Computed values

Compound	Case	Theory	Remark	Trap energy E_T − E_V for the +1/0 transition, with respect to the a-Si3N4 valence band [eV]
N interstitial defect near the interface between SiO2 and the underlying Si3N4	1.1 Å into the amorphous SiO2 from interface 2, bonded to 1 N + 1 Si at charge +1, bonded to 3 Si at charge -3	TASK	one site in one model; a metastable level in HSE06; its depth differs with its charge; the same calculation in HSE06 missed its lab check	0.00